First-principles data

With r²SCAN-D4//ωB97X-D3(BJ), we obtain for the gas-phase ligand exchange Ir(EtCp)(chd) + AlCl3 → Ir(chd)Cl + Al(EtCp)Cl2 (chd: 1,3-cyclohexadiene) (remark: not checked against measurements) an enthalpy of the singlet transition state for step 1 of 2 relative to the separated reactants at 298 K of -6.9 kJ mol⁻¹.

With r²SCAN-D4/SMD//B3LYP-D4, we obtain for the aqueous cleavage of the Si-O bond of Si(OH)F2-OSiH3 (a cluster model of SiO2) by HF with H3PO4 (3 further explicit waters, etchant at 1 mol/L, its parts already together, associative path) (remark: this method missed its lab check) a ΔGRC relative to isolated reactants (T = 25 °C) of 10.7 kJ mol⁻¹, a G(TS1) − G(separated reactants) for Si–F bond formation with H transfer at 25 °C of 25.2 kJ mol⁻¹, a ΔG of the first intermediate (adduct) vs. separated reactants at 25 °C of 8.7 kJ mol⁻¹, a relative free energy at 25 °C of the adduct formed as the second intermediate, with the sum of the isolated reactants set to zero of 35.9 kJ mol⁻¹ and a ΔG of the product complex vs. separated reactants (25 °C) of 17.5 kJ mol⁻¹.